Computed values

| compound | space group | case | functional | remark | result |
|---|---|---|---|---|---|
| PtCr₄Mo | F4̄3m | neutral Hᵢ defect, periodic cell with 24 atoms | r2SCAN | - | density of states within about 0.4 eV of the Fermi level 0.838 states/eV per atom |
| TiLi₂N₂ | P3̄m1 | (112̄0) slab, d_slab = 6.1 Å | HSE12s | - | ionization energy 4.42 eV |
| AuBiOSe | Cmme | - | BLYP | - | calculated band gap 0.00 eV |
| PdNiSb | F-43m | - | HISS | - | calculated band gap 0.00 eV |
| InScK₂O₄ | P2/m | - | r2SCAN+rVV10 | - | calculated widest gap near the Fermi level 3.622 eV; calculated gap between filled and empty levels 3.622 eV |
| Zn₂Pt₂Ru₅Cu | C2 | - | PBEsol | - | calculated band gap 0.00 eV |
| double perovskite MoFeCa₂O₆ | - | (010) slab, d_slab = 11.0 Å | r2SCAN | - | work function 4.20 eV |
| Pd₄LaSe₂ | P4₂/mnm | Te_Se defect, 1 out of 8 | SCAN | doubtful: it includes the strain energy of another functional's geometry | substitution energy -0.03 eV |
| CsCl-type InRh | Pm3̄m | Ta_Rh defect, 1 out of 16 | SG4 | - | substitution energy 2.36 eV |
| D022 TiAl3 | I4/mmm | - | r2SCAN+rVV10 | - | density of states within about 0.4 eV of the Fermi level 0.418 states/eV per atom |
| Cu₉Sc₂Ca | C2/m | neutral Vac_Sc defect, 36-atom cell, chemical potentials of the pure elements | LDA | doubtful: it includes the strain energy of another functional's geometry | defect formation energy 2.53 eV |
| Sn₃InCuAu | P3m1 | - | r2SCAN+SOC | - | density of states within about 0.4 eV of the Fermi level 0.365 states/eV per atom |
| GeSiO₄ | P2₁/c | neutral Vac_Ge defect, periodic cell with 36 atoms | rSCAN | - | net spin moment of the cell 4 μB; largest spin moment on one atom 0.598 μB |
| Pt₂W | C2/m | - | optB86b-vdW | - | density of states within about 0.4 eV of the Fermi level 0.523 states/eV per atom |
| Ga₂PdHf₆ | P6̄2m | - | LDA | - | calculated band gap 0.00 eV |
| KTlSe2 | I4/mcm | In substituting for Tl, 1 in 8 | SCAN+rVV10 | - | calculated widest gap near the Fermi level 1.271 eV; calculated gap between filled and empty levels 1.271 eV |